Calculated properties

At the DD-RSH-CAM level, Cu$_\text{In}$ in zinc-blende indium(III) antimonide (remark: a further charge may be stable; this method missed its lab check) shows a highest stable charge of 0.00 e.

At the r2SCAN+rVV10//rev-vdW-DF2 level, the elementary step OH* + * → H* + O* on Mo(110) with 10.7 O/nm² pre-adsorbed (slab area 1.12 × 10⁻¹⁴ cm² per cell) (remark: the same calculation in rev-vdW-DF2 missed its lab check on clean surfaces' barriers; the layer rearranges into a lower form than its reference; the layer has a lower arrangement that the search missed) shows a reverse activation barrier from the separately adsorbed products of 1.83 eV.

According to transition-state theory on r2SCAN+rVV10, MoO2Cl2 adsorbed on a full inhibitor layer of bis(dimethylamino)dimethylsilane (bound by SiMe2(NMe2)2 + H* → SiC4H12N* + C2H7N; 2.3 per nm²), less one molecule per cell, on hydroxylated m-ZrO$_{2}$($\bar{1}$11) surface (4.5 bridging OH/nm²) (1.33 nm² of surface per supercell) (remark: not checked against measurements; with estimated vibrations) has a Arrhenius activation energy of molecular desorption (400 °C) of 2.76 eV, a log10 of the prefactor of molecular desorption in s⁻¹ (400 °C) of 18.7, a log10 of the rate constant of molecular desorption in s⁻¹ (250 °C) of -7.9, a log10 of the rate constant of molecular desorption in s⁻¹ (400 °C) of -2.0 and a log10 of the rate constant of molecular desorption in s⁻¹ (550 °C) of 1.8.

At the PBE0-D3(BJ)//ωB97X-D3(BJ) level, the gas-phase dissociation SbO2F → SbO2 + F (remark: not checked against measurements) shows a bond dissociation energy at 0 K of 3.51 eV.

According to r2SCAN+rVV10, single Sr atom on free-standing monolayer 1H-MoS$_{2}$ with a single Mo vacancy (at the first-order saddle point of the penetration path) has a distance from the sheet's mid-plane of 1.92 Å, a Bader charge of Sr of 1.50 e, a Hirshfeld moment of Sr of 0.00 μB, a net spin moment of 0 μB, a shortest Sr-S distance of 2.61 Å and a deformation energy of the sheet of 2.38 eV.

At the DFT (r2SCAN) level, cleavage on the (100) plane of In [I4/mmm] (body-centred tetragonal structure, cut between atomic planes 1.61 Å apart) (remark: in r2SCAN the structure is unstable, or nearly so, even before it's strained) shows a density of broken bonds of 36.9 per nm² and a longitudinal elastic stiffness along the plane's normal of 59 GPa.

According to hybrid DFT (HSE06), an As dangling bond (backed by one As, one Ga and one In) with added F near the interface of Al2O3 on As-terminated In0.5Ga0.5As(001) (depth 1.3 Å in In$_{0.5}$Ga$_{0.5}$As from interface 2, between its lower As-terminated (001) face and Al$_{2}$O$_{3}$) (remark: one site in one model; shallow levels aren't counted; a lower structure may be missing; the passivant doesn't stay bonded at the defect; the defect moves or rebonds away from this site) has a stable charge with the Fermi level at the VBM of In0.5Ga0.5As of -1 e and a stable charge with the Fermi level at the CBM of In0.5Ga0.5As of -2 e.

According to DFT (PBEsol), off-center H on Al's site in RhAl [Pm-3m] (remark: not checked against measurements) has a formation energy relative to that of H's most stable site (extreme Rh-rich limit, where a native defect costs no energy) of 0.00 eV, a formation energy relative to that of H's most stable site (extreme Al-rich limit, where a native defect costs no energy) of 1.70 eV and a formation energy relative to that of H's most stable site (chemical potentials midway between their two extremes) of 0.06 eV.

According to HSE06 on r2SCAN geometries, carbon on the arsenic sublattice at the Ga-core 30° Shockley partial dislocation in gallium(III) arsenide (GaAs) [F$\bar{4}$3m, #216] (Burgers vector 1/6⟨112⟩, line along ⟨110⟩, glide plane (111), core structure: glide set, with its core atoms paired along the line, one defect per 16.0 Å of line) (remark: the same calculation in r2SCAN missed its lab check in Si; includes the potential of a charged line, which depends on the cell) has a binding energy to the dislocation (positive if they attract, Fermi level at mid-gap, charge +1 at the core and -1 in the bulk) of 0.32 eV and a binding energy to the dislocation (positive if they attract, charge -1) of 0.16 eV.

According to ωB97M-V/SMD//B3LYP-D4 with no outer waters, Pb(C$_{3}$H$_{4}$N$_{2}$)(H$_{2}$O)$_{3}$²⁺ (aq) (distorted seesaw, singlet, ligand bound by 1 ring N, protonated at ring N; ligand, in any protonation state: imidazole) has a Wiberg bond order from Pb to the ligand's ring N of 0.42, a lowest Wiberg bond order from Pb to water of 0.22 and a highest Wiberg bond order from Pb to water of 0.27.

According to PBEsol on HSE06 geometries, Sb$_\text{N}$ in wurtzite gallium(III) nitride (spin-1/2 center with charge +1 and roughly C1 symmetry) has a net spin on all the Ga atoms of 0.18 electrons, a net spin on all the N atoms of 0.49 electrons and a net spin on all the Sb atoms of 0.33 electrons.

At the r2SCAN + SOC level, famatinite Cu$_{3}$SbS$_{4}$ [I$\bar{4}$2m, #121] (r2SCAN-optimized geometry) (remark: it has a gap, or nearly one, in some functional, so may be no metal) shows a product ρλ of resistivity and mean free path (constant mean free path, along a) of 123 ×10⁻¹⁶ Ω m², a product ρλ of resistivity and mean free path (constant mean free path, along c) of 152 ×10⁻¹⁶ Ω m² and a product ρλ of resistivity and mean free path (constant mean free path, from the conductivity's mean over directions) of 131 ×10⁻¹⁶ Ω m².